Task: estimate the DFT-LDA result for tetragonal KLaHf$_2$O$_6$ (space group I$\bar{4}$2m, no. 121).
Answer: calculated electronic band gap 3.91 eV

Task: estimate the DFT-LDA result for hexagonal Zr$_6$MnTe$_2$ (space group P$\bar{6}$2m, no. 189) (+3% biaxial strain in the (10-10) plane).
Answer: net magnetization 0.21 μB/atom

Task: estimate the DFT-LDA result for orthorhombic SiGe (space group Pmma, no. 51) (+2.4% biaxial strain in the (100) plane).
Answer: average volume per atom 21.9 Å³ per atom

Q: What does MS2 give for monoclinic Ga$_2$AlBN$_4$ (space group Pm, no. 6) (remark: doubtful: it includes the strain energy of another functional's geometry)?
A: The formation enthalpy is -0.81 eV per atom.

Task: estimate the GGA-PBE result for monoclinic GeSi$_5$N$_8$ (space group Pm, no. 6) (-1.6% biaxial strain in the (001) plane).
Answer: average volume per atom 10.7 Å³ per atom

Task: estimate the GGA-PBE result for trigonal InAlSb$_2$ (space group P3m1, no. 156) (-1.2% biaxial strain in the (0001) plane).
Answer: E$_{strained}$ − E$_{unstrained}$ 2.917 meV atom⁻¹ and ⟨σ$_∥$⟩ (tension positive) -1.199 GPa

Task: estimate the GGA-PBEsol result for cubic Ba$_2$ZrTiO$_6$ (space group Fm$\bar{3}$m, no. 225).
Answer: unit-cell edge length a 8.146 Å, ρ 6.264 g/cm^3, average nearest-neighbor distance ⟨d$_{NN}$⟩ 2.170 Å, d$_{min}$(Ti–first shell) 1.978 Å and maximum distance from Ti to its first-shell neighbors 1.978 Å

Task: estimate the MACE-MPA-0 (machine-learned potential) result for Sn2Si3C4Ge (space group R3m) (+0.5% biaxial strain in the (0001) plane).
Answer: E$_{strained}$ − E$_{unstrained}$ 0.505 meV atom⁻¹ and ⟨σ$_∥$⟩ (tension positive) 1.085 GPa